Simulation summary

At the HSE06 level, Na$_2$KBAs$_2$ [I4/mmm, no. 139] shows a calculated lowest direct bandgap of 2.26 eV.
At the PBEsol level, Zr4CN3 [R-3m] shows an ω$_{log}$ of 34.1 meV, a London magnetic penetration depth of the defect-free crystal of 35 nm, a ξ$_0$ (clean limit) of 160 nm, a superconducting gap variation over the Fermi surface of 45 % and a λ × mean-squared phonon energy of 1078 meV².
According to r2SCAN+rVV10, LaCsTe$_2$ [R$\bar{3}$m, no. 166] has a pressure coefficient of the mean refractive index of 29.77 10⁻³ per GPa, a highest photoelastic stress coefficient of 19.7 per TPa, a maximum acousto-optic figure of merit M$_2$ for longitudinal waves of 35.7 10⁻¹⁵ s³/kg and a highest value of the Brillouin figure n⁷p²/(ρv) of 746.6 10⁻⁹ m² s/kg.
At the HSE06 level, Pb$_2$CaAs$_2$ [P$\bar{3}$m1, no. 164] shows a calculated energy gap of 0.00 eV.
According to r2SCAN, PdLi$_5$Se [P4/mmm, no. 123] has a total magnetic moment per atom of 0.00 μ_B/atom.
According to r2SCAN, ZnCu$_2$O$_4$ [I4$_1$/amd, no. 141] has an average volume per atom of 10.9 Å³ per atom.
At the HSE06 level, Ruddlesden–Popper TiLaNaO$_4$ shows an average volume per atom of 13.2 Å³ per atom.
According to r2SCAN, KInO2 [R-3m] has a total magnetic moment per atom of 0.00 μ_B/atom.
At the r2SCAN, of the electrons alone level, NaAlSe2 [I4/mcm] shows an optical birefringence of 0.191 and a refractive index n of 2.254.
According to isotropic Eliashberg theory in PBEsol, PdSr$_2$LiH$_6$ [P4/mmm, no. 123] has a superconducting critical temperature T$_c$ from the isotropic Eliashberg equations of 1.7 K.
According to PBE, AlTi$_2$B$_2$ [P$\bar{6}$m2, no. 187] (compare: mixture) has a PBE-optimized volume of 12.11 Å³ per atom and a PBE formation energy of -0.793 eV/atom.
At the r2SCAN level, baddeleyite-type tantalum oxynitride shows an optical dielectric constant of 7.90, a lowest zone-centre optical mode frequency of 130 1/cm and a top of the phonon spectrum at Γ with the LO–TO correction applied of 845 1/cm.
At the LDA level, YSbTe [P4/nmm, no. 129] shows a crystal density of 7.08 g/cm³ and a Fermi-level density of states of 0.24 per eV per atom.
According to an optimally tuned hybrid (PBE-based, with a spin-orbit correction), Rb$_2$OTe [P31m, no. 157] has a calculated band gap indirectness (E$_{dir}$ − E$_g$) from the optimally tuned hybrid of 0.01 eV.
At the r2SCAN+rVV10, averaged at 300 K level, Ga2OSe2 [P-3m1] shows an average hole effective mass of 0.81 mₑ.
At the r2SCAN, from the optical spectrum level, BaMg2Cd2 [P4/nmm] shows an intraband plasma energy ħω_p of 4.66 eV.
According to r2SCAN+rVV10, AlMo$_2$Nb [P4$_2$/mmc, no. 131] has a total magnetic moment per atom of 0.00 μ_B/atom.
At the PBEsol level, PbCd$_2$Zr [P4/mmm, no. 123] shows an ω$_{log}$ of 11.9 meV, a London magnetic penetration depth of the defect-free crystal of 43 nm, a ξ$_0$ (clean limit) of 3708 nm and a λ × mean-squared phonon energy of 75 meV².
According to r2SCAN+rVV10, CrAgKO$_4$ [Cmcm, no. 63] has an E$_{form}$ of -1.67 eV/atom.
According to r2SCAN, Mg2PdGa [F-43m] has a crystal density of 5.70 g/cm³, a decomposition energy ΔE$_d$ (compound minus competing phases) of 103 meV atom⁻¹, a cohesive energy (E$_{coh}$) of 2.99 eV/atom and a Fermi-level density of states of 0.25 per eV per atom.
According to r2SCAN, Pd3Pb2Se2 [R-3m] has an E$_{form}$ of -0.46 eV/atom.
According to r2SCAN, Cd$_2$B$_5$O$_9$At·H$_2$O [P1, no. 1] has an E$_{form}$ of -2.00 eV/atom.
At the r2SCAN level, Cr2Ti3CN4 [Immm] shows an average volume per atom of 9.4 Å³ per atom.
According to r2SCAN+rVV10, NbTaTe$_2$I$_2$ [Imm2, no. 44] has a crystal density of 7.47 g/cm³, a decomposition energy ΔE$_d$ (compound minus competing phases) of 28 meV atom⁻¹ and a cohesive energy (E$_{coh}$) of 4.37 eV/atom.